Simulation summary

rhombohedral Cs3Zr2Cl9 in R-3c, #167, compare: mixture by PBE against the same mixture => PBE energy relative to the mixture of competing phases 17 meV per atom
hexagonal Ti2Ta3Si3 in P63/mcm, #193, compare: mixture by PBE against the same mixture => PBE energy relative to the mixture of competing phases 40 meV per atom